Ta2NbW5 (Pmm2) / DFT-PBEsol / elastic Debye temperature: 304.7 K
Zr₂Nb₂CB₃ (Cmmm) / DFT-PBEsol / elastic Debye temperature: 646.5 K
Mg4Al (Immm) / DFT-r2SCAN / elastic Debye temperature: 451.9 K
ordered ZnS₀.₄Te₀.₆ (Imm2) / Stillinger-Weber (force field) / elastic Debye temperature: 282.5 K
ordered Na₀.₅Li₀.₅GaS₂ (I4̄) / DFT-PBEsol / elastic Debye temperature: 274.7 K
Zr2NbVN4 (Pmm2) / DFT-PBEsol / elastic Debye temperature: 675.4 K
Pd₃Si (C2/m) / PET-MAD-S 1.6 (machine-learned potential) / elastic Debye temperature: 297.0 K
Sc₂SbSe (R3̄m) / DFT-r2SCAN / elastic Debye temperature: 348.2 K
InB₃Sb₄ (Cm) / MACE-MPA-0 (machine-learned potential) / elastic Debye temperature: 269.5 K
Sr₃SSe₂ (P3̄m1) / DFT-r2SCAN / elastic Debye temperature: 291.1 K
Cr₂MoRh₆Pt₃ (C2/m) / SevenNet-0 (machine-learned potential) / elastic Debye temperature: 302.2 K
Tl2SBr3Cl3 (Fmm2) / LC-ωPBE / elastic Debye temperature: 137.2 K